compound	space group	method	mean atomic volume [Å³ per atom]
Mg2Cd2SSe2Te	Amm2	r2SCAN	28.2